Calculations on Ru5Rh [P-3m1] (+1.2% biaxial strain in the (0001) plane) with DFT (PBEsol) yield a theoretical energy band gap of 0.00 eV. Calculations on GeSiO4 [Imm2, #44] with DFT (PBE) yield a theoretical lowest direct bandgap of 3.944 eV. With PET-OMat-S (machine-learned potential), we obtain for MoNbN2 [P-6m2, #187] (+1.6% uniaxial deformation along [0001], cell otherwise fixed) a strain energy per atom of 4.231 meV/atom and an applied uniaxial stress (σ > 0 for tension) of 7.921 GPa. With DFT (PBEsol), we obtain for Ni3CoAl6 [P3m1, #156] a N(E) within ~0.2 eV of E_F of 0.380 states/eV per atom.